We ran r2SCAN on half-Heusler VCoSb and found that its plasma frequency is 1.90 eV, its rms Fermi velocity is 1.50 ×10⁵ m/s, its resistivity times mean free path is 22.5 ×10⁻¹⁶ Ω m² and its spin polarisation of current is 100 %.
We ran r2SCAN on V<sub>3</sub>Ni<sub>2</sub>Rh<sub>3</sub> (space group Pmmm) and found that its log moment slope with log volume is 16.4 and its hydrostatic bulk modulus is 237 GPa.